Simulation summary

Within HSE06, InSeS (No. 14) is found to have a calculated band gap of 2.14 eV.
Within evGW0@r²SCAN, CaOsRuO6 (P312) is found to have a calculated band gap of 0.48 eV.
Al3P2As (No. 156) (at p = 2 GPa) was studied in N12-SX, where its calculated band gap equals 2.08 eV.
InGeO3 (No. 162) was studied in WC, where its calculated band gap equals 1.12 eV.
RhSn (No. 198) was studied in HSE03, where its calculated band gap equals 0.00 eV.
Within HSE06, Cd2STe (Pmn21) (at 0.5 GPa) is found to have a calculated band gap of 1.22 eV.
In5N2P2As (No. 160) was studied in TASK, where its calculated band gap equals 0.00 eV.
Within HSE06, Mg3RhAl3Si2 (No. 189) is found to have a calculated band gap of 0.00 eV.
SnGe6Si (No. 82) ((001) plane strained biaxially by +2%) was studied in HSE06, where its calculated band gap equals 0.41 eV.
ZrHf2SSe5 (No. 156) (-1.5% strain applied along the [11-20] axis) was studied in HSE06, where its calculated band gap equals 0.88 eV.
Within r2SCAN, PbCd2ZnSe4 (No. 6) is found to have a calculated band gap of 1.06 eV.
SnSi3 (No. 44) was studied in Hartree-Fock+SOC, where its calculated band gap equals 5.64 eV.
Within r2SCAN, Sc2CoGa (No. 123) is found to have a calculated band gap of 0.00 eV.
Within PBEsol, Mg3Au3Ge (No. 166) is found to have a calculated band gap of 0.00 eV.
Be2Mg2Se3Te (No. 160) was studied in LDA, where its calculated band gap equals 0.94 eV.
Hg6S2SeTe3 (No. 156) was studied in HSE06, where its calculated band gap equals 0.00 eV.